Computed values

Ni2ZnSi (#225), on the lattice of Ni2ZnGe; DFT-r2SCAN; bulk modulus K 149 GPa
MoWO5 (#65); PET-OMAD-S (machine-learned potential); bulk modulus K 147 GPa
ordered InSb0.25P0.75 (#215); PBE+D3(BJ); bulk modulus K 57 GPa
RePt9 (#187); PET-OMat-S (machine-learned potential); bulk modulus K 254 GPa
CuPt-ordered InP0.5As0.5; GFN1-xTB (tight binding); bulk modulus K 60 GPa
ordered Ga0.5Al0.5As (#31); MACE-MPA-0+D3(BJ) (machine-learned potential); bulk modulus K 82 GPa
Fe2RuPd2Ni3 (#25); PET-OMat-S (machine-learned potential); bulk modulus K 145 GPa
B1 ZnTe; DFT-PBEsol; bulk modulus K 64 GPa; vs experimental value: ZnTe (F-43m): bulk modulus 52 GPa
PbZnTe2 (R-3m); PET-OMAD-S (machine-learned potential); bulk modulus K 49 GPa
TiSiO4 (#113); r2SCAN+D3(BJ)-ATM; bulk modulus K 270 GPa
Ta3Nb4VC4 (#156); MACE-MPA-0 (machine-learned potential); bulk modulus K 263 GPa
ZnSiN2 (#160); vdW-DF-C09; bulk modulus K 177 GPa